Simulation summary

PBEsol ΔSCF on r2SCAN+rVV10 geometries gives a surface W atom (bonded to 10 W, and to 2 C and Hf of the adsorbate; 0.3 Å above the adsorbate-free surface's top heavy atom) beside intact adsorbed HfCp(NMe2)3 on clean W(110) (surface coverage 0.88 nm⁻²) (remark: its lab check passed, but had no case like this; partly dissociated, with a bond stretched by over 18%) a W 4f7/2 binding energy (referenced to the Fermi level, calibrated to one measured line) of 31.57 eV and a W 4f7/2 chemical shift referenced to the substrate's own W 4f7/2 line of 0.18 eV.